Calculated properties

Formula	System	Functional	Remark	a_iso(²⁷Al) [MHz]	²⁷Al dipolar hyperfine coupling b (A_∥ = a_iso + 2b) [MHz]
corundum (aluminum oxide)	substitutional beryllium impurity at the aluminum site, charge 0, spin 1/2, about C1 symmetry, nucleus: Al with 6 O at 1.85 to 1.97 Å, 3.35 Å from the atom with the most spin	PBEsol on HSE06 geometries	the isotropic part lacks core polarization	-5.20	0.48
aluminum nitride	substitutional gold impurity at the aluminum site, charge +1, spin 3/2, about C3v symmetry, nucleus: Al with 4 N at 1.87 to 1.91 Å, 3.15 Å from the atom with the most spin, mean of 3 alike	hybrid DFT (HSE06)	the isotropic part lacks core polarization	-3.26	0.47